First-principles data

Formula  Case  Theory  Remark  Result
atomic N adsorbed on aminated monoclinic HfO2(001), with 3.8 bridging NH2 and 3.8 bridging OH per nm²  coverage 0.95 per nm²  r²SCAN+rVV10  the surface is metastable, as it has a lower form; at best metastable, as a reacted form is lower in r2SCAN+rVV10; a bond of the surface opens  deformation energy of the surface 3.07 eV; interaction energy of the deformed adsorbate and surface -4.64 eV; nonlocal dispersion term of the adsorption energy -0.12 eV; zero-point energy change on adsorption 0.11 eV; highest harmonic wavenumber of the adsorbate 1186 cm-1
AlEt3 adsorbed on a free sheet of graphene  coverage 0.77 per nm², intact  r²SCAN+rVV10  -  deformation energy of the surface 0.00 eV; deformation energy of the adsorbate 0.02 eV; interaction energy of the deformed adsorbate and surface -0.71 eV; nonlocal dispersion term of the adsorption energy -0.44 eV
SiH$_3$(NiPr$_2$) on beta-Si$_3$N$_4$ (0001) having 6.0 OH/nm² plus 6.0 NH/nm²  coverage 0.67 per nm², intact  r²SCAN+rVV10  the surface is metastable, as it has a lower form  deformation energy of the surface 0.25 eV; deformation energy of the adsorbate 0.07 eV; interaction energy of the deformed adsorbate and surface -1.09 eV; nonlocal dispersion term of the adsorption energy -0.44 eV
NO(ads) on clean Mo(110)  coverage 0.89 per nm², intact  r²SCAN+rVV10  -  deformation energy of the surface 0.24 eV; deformation energy of the adsorbate 2.49 eV; interaction energy of the deformed adsorbate and surface -6.69 eV; nonlocal dispersion term of the adsorption energy -0.20 eV; zero-point energy change on adsorption 0.03 eV; highest harmonic wavenumber of the adsorbate 729 cm-1